crystal	symmetry	system	observed	functional	result
CdLi2SiS2Se2	C2, monoclinic	-	-	DFT-HSE06	electron effective mass m* 0.24 m_0
GaSiSbN4	R3, rhombohedral	-	-	DFT-PBEsol	formation enthalpy -0.07 eV/atom
BiRuNaSbO6	R3, rhombohedral	(0001)-plane biaxial strain: +1.2%	-	DFT-r2SCAN	average volume per atom 13.3 Å3/atom
SnNbSe4	C2/m, monoclinic	constrained to the NbSnS4 lattice	-	rev-vdW-DF2	D(E) averaged from about 0.2 eV below to about 0.2 eV above EF 0.375 states/eV per atom
CaGeH6	R-3, rhombohedral	-	-	DFT-PBEsol	formation enthalpy 0.02 eV/atom
Ta6Pd7	R-3m	-	-	DFT-PBEsol	elastic modulus C33 397.9 GPa; elastic modulus C44 50.56 GPa; Voigt-Reuss-Hill Poisson ratio ν_VRH 0.341; longitudinal wave velocity of the polycrystalline aggregate 4.809 km/s; isotropic aggregate VS 2.364 km/s; elastic Debye temperature θD 313.9 K
CoV	P4/nmm, tetragonal	-	-	DFT (LDA)	D(E) averaged from about 0.2 eV below to about 0.2 eV above EF 1.263 states/eV per atom; mean Fermi velocity ⟨vF⟩ 1.655 10⁵ m/s; spin polarization around the Fermi energy -49.99 %; maximum site-projected spin moment 0.840 Bohr magnetons
AlGa3N2Sb2	Pm, monoclinic	-	-	r2SCAN+D3(BJ)	power reflection coefficient at 589 nm 49.68 %; index of refraction n for 589 nm light 2.193; extinction coefficient at 589 nm 2.690; index of refraction n for 193 nm light 1.381; extinction coefficient at 193 nm 1.995
Au3Sb	Pm-3m, cubic	-	-	DFT-PBEsol	formation enthalpy 0.05 eV/atom
greenockite (CdS)	-	-	hole mass = 0.8 m_e (density-of-states)	rSCAN	harmonic average of the effective mass of holes over crystal directions 0.389 m_0
Fe2CoNi5	Pmmm	-2.4% uniaxial strain along [001]	-	DFT-PBEsol	D(E) averaged from about 0.2 eV below to about 0.2 eV above EF 0.662 states/eV per atom; spin polarization around the Fermi energy -54.09 %; maximum site-projected spin moment 2.743 Bohr magnetons; E(ε) − E(0) 3.315 meV atom⁻¹; uniaxial tensile stress (negative in compression) -4.048 GPa
Ni7PdPtFe3	Fmmm, orthorhombic	-	-	DFT-PBEsol	formation enthalpy -0.09 eV/atom